Mo3Si [Pm-3n], Ir on Mo's site, rich limits set by the pure elements or spontaneous vacancies, ignoring other compounds
functional: RPBE on r²SCAN geometries
remark: not checked against measurements
defect formation energy of dissolved Ir, Mo-rich chemical potentials, bulk Ir reference: 0.81 eV
defect formation energy of dissolved Ir, Si-rich chemical potentials, bulk Ir reference: 0.40 eV

amorphous indium-gallium oxide (2:1 In:Ga), O atom (bonded to 2 In and 2 Ga; 3.88 Å from the defect) at an O vacancy (charge 0; the missing O was bonded to 4 In; nearest metals In at 1.8 Å, In at 1.9 Å, In at 2.4 Å, In at 2.5 Å and Ga at 3.5 Å)
functional: LAK on r²SCAN geometries
remark: such values missed their lab check; a learned potential made the glass
¹⁷O NMR quadrupolar coupling parameter C_Q: -3.44 MHz

α-cristobalite SiO2(101) with 4.9 single silanols per nm², etch step (*NH)(*O)2SiF + H2O(g) → (*O)2SiF(OH)···*NH2 (H2O adding across the Si-N back bond; NH in place of one of the site's O neighbours), 1.63 nm² cell
functional: r²SCAN+rVV10
remark: not checked against measurements
adsorption energy of the reactant in the initial state, negative when bound: -0.68 eV
E(product) − E(separated reactants): -0.24 eV

amorphous gallium-zinc oxide (1:5 Ga:Zn), Zn atom (bonded to 4 O at 1.87 to 2.27 Å), defect-free, quenched sample 7
functional: LAK on r²SCAN geometries
remark: such values missed their lab check; a learned potential made the glass
⁶⁷Zn quadrupole coupling C_Q (eQV_zz/h): 39.9 MHz

cubic yttrium oxide [Ia-3], N_O–Si_Y complex, charge +3, spin 1/2, on the Y site with 6 O at a mean 2.28 Å, about C1 symmetry, nucleus: O with 3 Y at 2.17 to 2.19 Å, 2.99 Å from the atom with the most spin
functional: DFT-HSE06
a_iso(¹⁷O): -6.44 MHz
anisotropic ¹⁷O hyperfine coupling constant b (A∥ = a + 2b): -4.11 MHz
¹⁷O quadrupole coupling constant: 0.98 MHz
η: 0.22
Voronoi atomic spin population ρ: 0.024 electrons
N_s↑ − N_s↓ in the atom's PAW sphere: 0.001 electrons

amorphous 10:1:1 indium-gallium-zinc oxide, O atom (bonded to 3 In and 1 Zn; 3.94 Å from the defect) at interstitial H (charge -1; as H on metal; nearest metals In at 1.8 Å, In at 2.6 Å, In at 2.9 Å, In at 3.0 Å and In at 3.1 Å)
functional: HSE06 on r²SCAN geometries
remark: such values missed their lab check; a learned potential made the glass; the structure isn't a minimum in HSE06; usually not the lowest form at this charge
¹⁷O NMR quadrupolar coupling parameter C_Q: -1.00 MHz

amorphous indium-gallium oxide (3:1 In:Ga), In atom (bonded to 6 O at 2.16 to 2.27 Å), defect-free, quenched sample 8
functional: r²SCAN with semicore states
remark: such values missed their lab check, which had only other elements; a learned potential made the glass
¹¹⁵In quadrupole coupling C_Q (eQV_zz/h): 122 MHz

silicon impurity at the asymmetric Σ9 CSL boundary on (111)/(-1-15), tilted about [1-10], in fcc Cu, substituting on the most open Cu site, one solute atom per 1.00 nm²
functional: DFT-r2SCAN
remark: this method missed its lab check
segregation energy relative to a substitutional site in bulk Cu (negative = favorable segregation): 0.04 eV

α-alumina [R-3c], Ta_Al, net spin 2 μB at charge 0 and 3 μB at charge -1
functional: DFT-HSE06
ΔQ (0/-1): 1.07 amu^½ Å
largest shift in atomic position between the relaxed 0 and -1 charge states: 0.08 angstrom

an extra Li atom in amorphous HfSiO4, charge +1, Fermi level at mid-gap, mean over cells' lowest sites
functional: HSE06 on r²SCAN geometries
remark: not checked against measurements; a learned potential made the glass; the glass settled further in some cells
incorporation energy relative to an isolated Li atom: -4.46 eV

diamond cubic Si [Fd-3m], As on Si's site next to Zn on Si's site, net spin 1 μB at charge 0 and 0 μB at charge -1
functional: DD-r²SCAN
remark: such values missed their lab check
classical (Franck-Condon) emission energy for radiative electron capture at charge 0: 0.71 eV
vertical optical transition energy for electron ionization at q = -1: 0.92 eV
vertical transition energy for radiative hole capture, initial charge state -1: 0.23 eV
Franck-Condon photoionization energy for hole release from charge 0: 0.44 eV

Pd2Al3 [P-3m1], free-standing 0.21 nm thick (11-20) film, 1 atomic layer
functional: DFT-r2SCAN
remark: this method missed its lab check on elements' work functions
work function Φ: 4.47 eV

the second transition state in the aqueous cleavage of the Ge-Ge bond of GeH(GeH3)2-GeH3 (a cluster model of germanium) by F⁻ with NH4⁺, 3 further explicit waters, etchant at 1 mol/L, its parts already together, direct path with no adduct; at this point: Ge-O forms and H transfer
functional: B3LYP-D4/C-PCM
interatomic distance r(Ge-Ge) for the bond to the departing group: 4.322 angstrom
absolute value of the imaginary frequency: 1377 1/cm
germanium–oxygen separation along the forming bond: 2.163 angstrom
angle between the incoming and leaving groups at the reaction center: 43 deg

Cl at the fcc Ir Σ5 (210)[001] symmetric tilt GB, substituting for Ir 1.1 Å from the boundary plane, one solute atom per 0.83 nm²
functional: DFT-r2SCAN
remark: this method missed its lab check
segregation energy relative to a substitutional site in bulk Ir (negative = favorable segregation): -1.90 eV

amorphous indium-zinc oxide (2:1 In:Zn), metal atom (of those within 4 Å) whose 1s level changes most at interstitial H (charge +1)
functional: HSE06 ΔSCF on r²SCAN geometries
remark: not checked against measurements; a learned potential made the glass; without the cell's charged background, about 0.2 eV higher per unit of positive charge; some sites aren't minima in HSE06; some sites include a lasting rearrangement of the glass
Zn 2p binding energy minus its mean value in the defect-free film (averaged over 14 Zn sites): 0.38 eV
minimum Zn 2p core-level binding-energy shift over 14 Zn sites (relative to the Zn mean in the defect-free film): -0.05 eV
Zn 2p core-level binding energy shift relative to the Zn average in the defect-free film (maximum over 14 sites where the atom is Zn): 0.78 eV
mean Zn 2p binding energy of the 9 sites bound to 4 O minus that of all Zn atoms in the defect-free film: 0.43 eV
mean Zn 2p binding energy of the 4 sites bound to 5 O minus that of all Zn atoms in the defect-free film: 0.17 eV

4H-SiC(0001) slab whose top Si atoms each carry one OH, ordered monolayer of the aminosilane C15H33NSi (O-H* + R-SiMe2(NMe2) → O-SiMe2R* + HNMe2, R = undec-10-enyl), 3.05 molecules per nm², 1 per cell
functional: BEEF-vdW on rev-vdW-DF2 geometries
remark: this kind of calculation missed its lab check; on the hexagonally stacked one of this polytype's two terraces; such changes were mostly too negative; the uncoated slab has two close forms, which differ in work function; the reference surface relaxed to a lower form
vacuum level shift ΔE_vac on coating, excluding band bending: 0.02 eV

reaction Ru(dmpd)2* → Ru(dmpd)* + dmpd* on Ru(0001) precovered with 5.0 O per nm², 1.59 nm² cell, dmpd: 2,4-dimethylpentadienyl
functional: harmonic transition-state theory on optB88-vdW//rev-vdW-DF2
remark: the same calculation in rev-vdW-DF2 missed its lab check on clean surfaces' barriers; any barrier to entering the layer is left out; DFT didn't follow the whole path; may be too fast, as any rise to the separated fragments isn't counted
log10 of the unblocked reaction probability per gas-surface encounter at 300 °C (no blocking by the layer): 0.0

substitutional Si at the B site with an adjacent H adatom in a freestanding h-BN monolayer
functional: DFT-HSE06
remark: such sites, shapes and spins missed their lab check
N_↑ − N_↓ (q = +1): 1 Bohr magnetons
d_NN(Si–N), q = +1: 1.68 angstrom
Bader charge of Si for the defect in charge state +1: 2.37 e
d_NN(H–N), q = +1: 1.02 angstrom
Bader charge of H for the defect in charge state +1: 0.43 e
N_↑ − N_↓ (q = 0): 0.0 Bohr magnetons

monoclinic zirconia [P21/c], Pt_Zr, net spin 1 μB at charge -1 and 0 μB at charge -2, in a metastable form at charge -1
functional: HISS
remark: one charge is never the lowest (negative U); such values missed their lab check
relaxation energy in charge state -1, from the equilibrium geometry of charge state -2: 1.08 eV
S_HR in charge state -1, from the geometry of charge state -2: 33
1D effective phonon energy ħΩ, charge -1, -1/-2 CCD: 27 meV
relaxation energy in charge state -2, from the equilibrium geometry of charge state -1: 1.13 eV
S_HR in charge state -2, from the geometry of charge state -1: 33
1D effective phonon energy ħΩ, charge -2, -1/-2 CCD: 29 meV

amorphous In-Ga-Zn oxide (In:Ga:Zn = 1:3:2), O atom (bonded to 2 Ga and 1 Zn; 3.37 Å from the defect) at interstitial H (charge +1; as a hydroxyl; nearest metals Zn at 2.3 Å, In at 2.6 Å, Ga at 2.8 Å, Zn at 2.9 Å and Ga at 2.9 Å)
functional: DFT-r2SCAN
remark: not checked against measurements; a learned potential made the glass; includes a lasting rearrangement of the glass; without the cell's charged background, about 0.2 eV higher per unit of positive charge; with the core hole its sign may differ
O 1s BE shift (initial state only) vs. mean O BE of the defect-free film: -0.48 eV
change in the atom's initial-state O 1s binding energy on introducing the defect: -0.16 eV

SiH3Cl(ads) → SiH3(ads) + Cl(ads) on TaSi2(10-12) (Si termination, Br precoverage 7.9 nm⁻²), 1.53 nm² cell
functional: rev-vdW-DF2
remark: this method missed its lab check on clean surfaces' barriers; the surface itself rearranges; the layer rearranges into a lower form than its reference; an adsorbed state may be short-lived; the layer has a lower arrangement that the search missed; the layer rearranges into a higher form than its reference, and a lower one may exist; may include a further rebuilding of the surface
reverse E_a relative to isolated adsorbed products: 0.63 eV

RC of RhCl(PF3)2 + N2O -> RhOCl(PF3)2 + N2 (gas-phase oxygen transfer), singlet
functional: ωB97X-D3(BJ)
entropy with respect to the infinitely separated reactants (298 K, 1 bar): -149.8 J/(mol K)
net Hirshfeld charge on the first reactant moiety: -0.14 e

monoclinic gallium oxide, F_O–Li_Ga complex, charge +2, spin 3/2, on the Ga site with 4 O at a mean 1.84 Å and the O site with 4 Ga at a mean 2.01 Å, about Cs symmetry, nucleus: Ga with 6 O at 1.93 to 2.06 Å, 4.4 Å from the atom with the most spin, mean of 2 alike
functional: DFT-HSE06
remark: the ground state is unsure
Voronoi atomic spin population ρ: -0.006 electrons
N_s↑ − N_s↓ in the atom's PAW sphere: -0.003 electrons
p-orbital spin population in the atom's PAW sphere: -0.006 electrons

clean (100) facet of the cubic polymorph of TaN (distorted structure), Cl atom (bonded to Si, and to Ta of the surface; Cl-Si 2.50 Å, Cl-surface Ta 2.52 Å; one of 3 alike) of intact adsorbed Si2Cl6, coverage 0.65 per nm²
functional: RPBE ΔSCF on r²SCAN+rVV10 geometries
remark: its lab check passed, but had no case like this; the thin slab distorts; the surface is metastable, as it has a lower form; partly dissociated, with a bond stretched by over 18%; the slab is probably too thin, so it may be 0.4 eV off
Cl 2p3/2 binding energy (referenced to the Fermi level, calibrated to one measured line): 199.05 eV

gaseous SnMeCl, name: chloro(methyl)tin
functional: binary-encounter-Bethe (BEB) theory on G0W0 levels//ωB97X-D3(BJ)
remark: not checked against measurements
total EI cross section (70 eV): 11.4 Å²
total EI cross section (100 eV): 10.6 Å²
total EI cross section (200 eV): 7.90 Å²
total EI cross section (500 eV): 4.41 Å²
total EI cross section (1000 eV): 2.61 Å²

SiO2/Si(001) under 1.5% biaxial tension, Si vacancy (charge -1; spin moment 1 μB; 2.1 Å into the Si from the interface; nearest its centre are Si at 0.8 Å, Si at 2.1 Å and O at 2.2 Å) in a stack
functional: PBEsol on HSE06 geometries
remark: atoms' shifts narrowly missed their lab check; one small model of the interface; atoms move off their sites
defect-induced Si 2p core-level binding-energy shift without final-state effects, for an individual atom 0.8 Å from the defect centre: 0.06 eV
defect-induced Si 2p core-level binding-energy shift without final-state effects, for an individual atom 2.1 Å from the defect centre: -0.69 eV
defect-induced O 1s core-level binding-energy shift without final-state effects, for an individual atom 2.2 Å from the defect centre: -0.76 eV
defect-induced Si 2p core-level binding-energy shift without final-state effects, for an individual atom 2.2 Å from the defect centre: -0.52 eV
defect-induced O 1s core-level binding-energy shift without final-state effects, for an individual atom 2.4 Å from the defect centre: -0.90 eV
defect-induced Si 2p core-level binding-energy shift without final-state effects, for an individual atom 2.5 Å from the defect centre: -0.68 eV

(001)-oriented polar orthorhombic HfO2 (space group Pca2_1) between short-circuited (110)-oriented tungsten electrodes, 8 cation planes thick, bcc W strained to fit the film, abrupt single-domain model, polarization counted from cubic fluorite, with 1/2 O added for each outermost cation at its top interface, polarized away from the top interface
functional: LDA on r²SCAN+rVV10 geometries
remark: not checked against measurements
ΔΦ_Bn (top interface, vs. stoichiometric interface): 0.12 eV

reaction [Cu(H2O)6]²⁺ + C9H6NO⁻ ⇌ [Cu(C9H6NO)(H2O)4]⁺ + 2 H2O in aqueous solution, ligand, in any protonation state: 8-hydroxyquinolinate
functional: ωB97M-V/C-PCM//B3LYP-D4 with no outer waters
remark: the same calculation in ωB97M-V/SMD missed its lab check
binding constant expressed as log10 K at 25 °C: 28.2

cobalt disilicide [Fm-3m], anti-site disordering, long-range order parameter 0.89, where 1 is ordered and 0 random, begun with parallel moments
functional: DFT-PBEsol
mass density: 5.04 g cm⁻³
volume change relative to the perfect crystal with the same number of lattice sites (uncertainty at least 0.5 percentage points): 1.1 %

IrAl intermetallic [Pm-3m], Pd_Ir
functional: DFT-r2SCAN
remark: not checked against measurements; the ideal crystal is unstable in this method
Pd impurity formation energy, referenced to bulk Pd and bulk Ir: 0.58 eV

the reaction BH3* → BH2* + H* on Pt(111)
functional: RPBE//rev-vdW-DF2
remark: the saddle is mainly another motion than the bond's breaking; further bonds break past the saddle
activation energy from the adsorbed reactant: 0.00 eV
transition-state energy referenced to the vapor-phase reactant: -1.69 eV

sinoite (disilicon dinitride oxide), C_N–O_N complex, charge +1, spin 1/2, about C1 symmetry, nucleus: O with 3 Si at 1.76 to 1.80 Å, part of the defect, 2.8 Å from the atom with the most spin
functional: DFT-HSE06
smallest-magnitude principal value of the ¹⁷O hyperfine tensor: 1.48 MHz
oxygen-17 hyperfine interaction tensor eigenvalue with the middle absolute value: 1.75 MHz
¹⁷O A-tensor eigenvalue of largest magnitude: 2.14 MHz
core correction A_1c to the ¹⁷O Fermi-contact hyperfine coupling: -0.09 MHz